| crystal | system | theory | min. d(N–Cu), adsorbate N to surface Cu [Å] |
|---|---|---|---|
| NH2 adsorbed on bare Cu(110) | coverage 0.93 per nm², intact | RPBE | 1.97 |